HSE06 on r2SCAN geometries gives an additional tungsten atom in the amorphous Ga2O3 matrix (EF = (E_VBM + E_CBM)/2) (remark: not checked against measurements; a learned potential made the glass; a higher charge may be more stable; charge or spin leaves the guest in some cells) a thermodynamically stable charge state of 5 e.

rev-vdW-DF2 gives the reaction Si2Cl6* → 2 SiCl3* on Si-terminated IrSi(011) (axes b < a < c) precovered with 3.8 PF3 per nm² (periodic surface cell of 1.57 square nanometres) (remark: this method missed its lab check on clean surfaces' barriers; only an estimate, as no saddle converged) an energy barrier for the surface reaction from the adsorbed initial state of 2.22 eV and an energy of the activated complex relative to the reactant in the gas phase of 1.71 eV.

RPBE-D3//r2SCAN+rVV10 predicts that CO2 on clean InP(110) (intact molecule, surface coverage 0.68 nm^-2) (remark: the same calculation in r2SCAN+rVV10 missed its lab check) has an adsorption energy, defined as E(adsorbate/surface) − E(surface) − E(free adsorbate) of -0.26 eV.

LDA predicts that perovskite BaZrO3 with Ba partly replaced by 1 Bi and 1 K in 8 formula units (configuration: lowest-energy found, stress: none, space group: Pm, axes: pseudocubic (a ≤ b ≤ c)) (remark: not checked against measurements; the cell is polar, so this may be a frozen ferroelectric's response; includes local shifts around the defects) has an ionic polarisation (point-charge model, formal valences) of 15.9 μC/cm2.

r2SCAN on r2SCAN+rVV10 geometries gives a C atom (bonded to 3 H and C; one of 3 alike) of intact adsorbed (3-aminopropyl)triethoxysilane on F/a-SiO2 at 4.1 F atoms nm⁻² (areal coverage of 0.69 per square nanometer) (remark: one small patch, and a learned potential made the glass; the surface is metastable, as it has a lower form) an atoms-in-molecules (AIM) charge on C in the ground state of 0.12 e, an atoms-in-molecules (AIM) charge on C with the core vacancy present and its charge counted of -1.08 e, a gain in QTAIM electron population of the adsorbate due to the core hole (exaggerates the charge transfer) of 0.04 and an initial-state ΔBE(C 1s) range across like atoms (max − min) of 0.07 eV.

HSE06-D3(BJ)//r2SCAN+rVV10 gives the reaction CH3* + H* → CH4(g) (recombinative desorption) at two top atoms that face each other across a trough (Al-CH3 and As-H) on otherwise clean AlAs(110) (1.36 nm² cell) (remark: not checked against measurements) an energy of the separated products relative to the initial state of -0.34 eV, an E_adsorbed products − E_reactants, before desorption of -0.58 eV and an energy of desorption of the volatile reaction product of 0.25 eV.

r2SCAN+rVV10 gives the polar Pca2₁ phase of HfO2 with 6.25 cat.% Sc and compensating vacancies on 1.56% of O sites ((001) thin film, in-plane biaxial strain +1%, one Hf30Sc2O63 quasirandom supercell, homogeneous ferroelectric switching along the Pbcm path in which O²⁻ penetrates the cation planes) a mean anion shift relative to the cation sublattice of 0.708 Å and an effective charge of an anion over its travel of -2.06 e.

r²SCAN gives Pd diffusion in bulk hcp Ru (remark: this method missed its lab check) a Pd–V pair migration energy (Ru sites) of 2.38 eV.